{"compound": "Ta-V-Fe compound TaV₂Fe₃", "space_group": "P4/mmm, No. 123", "system": "neutral iron-site vacancy (v_Fe) (4-fold site), 24-atom simulation cell", "method": "GGA-PBEsol", "degree of spin polarisation around E_F [%]": 4.15, "net spin magnetization integrated over the cell [Bohr magnetons]": 0.328, "highest spin moment of any atom [Bohr magnetons]": 0.423}